First-principles data

1. monoclinic ZrPt2Se6 in C2/m, no. 12, under biaxial strain of +1.2% in the (001) plane: rev-vdW-DF2 strain energy per atom 1.417 meV/atom, average in-plane stress (tensile positive) 0.856 GPa
2. Ca4BiS2Cl in I4/mmm: HSE06 density ρ 3.647 g/cm^3, average nearest-neighbor distance ⟨dNN⟩ 2.975 Å, lattice parameter a 5.979 Å, length of lattice vector c 11.95 Å, ⟨dNN⟩ (Bi site, 6-fold coordination) 2.999 Å
3. HgPb2ZnSeTe3 in Pmm2: PET-OMat-S (machine-learned potential) (remark: without LO-TO splitting) maximum zone-center phonon frequency (no LO-TO splitting) 145 cm-1
4. Cu2ZnSiSe4 in Pmn21, at 1 GPa: PBEsol energy at which optical absorption first reaches 10 per micrometre 2.243 eV, optical reflectance for 589 nm light 31.90 %, refractive index at 589 nm 3.558, extinction coefficient at 589 nm 0.352, refractive index at 193 nm 1.993, extinction coefficient at 193 nm 2.174